Calculated properties

amorphous SiO2 bearing 2.1 O-bound trimethylsilyl (TMS) groups and 2.1 OH per square nanometer, band of the antisymmetric Si-O stretch of O bonded to two Si (the 3rd highest in wavenumber of 3 such; one mode per cell), 1.5 nm² cell by r2SCAN+rVV10 (remark: such values missed their lab check in r2SCAN+rVV10; one small patch, and a learned potential made the glass) → harmonic wavenumber 1023 cm-1, harmonic wavenumber with D in place of H 1021 cm-1